First-principles data

Q: What does r2SCAN shifted to the HSE06 gap give for Ba2CuIrO6 [I4/mmm]?
A: The computed absorption onset energy minus bandgap is 0.13 eV, the direct optical absorption onset E_onset at 10 μm⁻¹ is 2.27 eV, the direct-transition absorption coefficient α(589 nm) is 7.7 per μm and the theoretical maximum power conversion efficiency of a 0.5 μm thick solar cell from direct absorption is 22.8 %.

Q: What does r2SCAN+rVV10 shifted to the HSE06 gap give for KNaOsBr6 [P-31c]?
A: The computed absorption onset energy minus bandgap is 0.05 eV, the direct optical absorption onset E_onset at 10 μm⁻¹ is 1.60 eV, the direct-transition absorption coefficient α(589 nm) is 6.2 per μm and the theoretical maximum power conversion efficiency of a 0.5 μm thick solar cell from direct absorption is 19.2 %.

Q: What does r2SCAN shifted to the HSE06 gap + SOC give for AcTc2O8I [P-3m1]?
A: The computed absorption onset energy minus bandgap is 0.06 eV, the direct optical absorption onset E_onset at 10 μm⁻¹ is 2.30 eV, the direct-transition absorption coefficient α(589 nm) is 1.6 per μm and the theoretical maximum power conversion efficiency of a 0.5 μm thick solar cell from direct absorption is 20.1 %.

Task: estimate the r2SCAN shifted to the HSE06 gap result for K4RuO5 [C2].
Answer: computed absorption onset energy minus bandgap 0.03 eV, direct optical absorption onset E_onset at 10 μm⁻¹ 3.68 eV, direct-transition absorption coefficient α(589 nm) 0.00 per μm and theoretical maximum power conversion efficiency of a 0.5 μm thick solar cell from direct absorption 7.4 %